Crystal & Symmetry & Method & N-site V$_{zz}$ [×10²¹ V/m²] & Asymmetry parameter η of the N EFG tensor & Absolute value of the nuclear quadrupole coupling constant of nitrogen [MHz] & Highest NQR transition frequency for N [MHz] & S-site V$_{zz}$ [×10²¹ V/m²] & Asymmetry parameter η of the S EFG tensor \\
\hline
C$_{14}$H$_{13}$NO$_4$S & P-1 & r2SCAN+rVV10 & -9.69 & 0.31 & 4.79 & 3.96 & 3.69 & 0.22 \\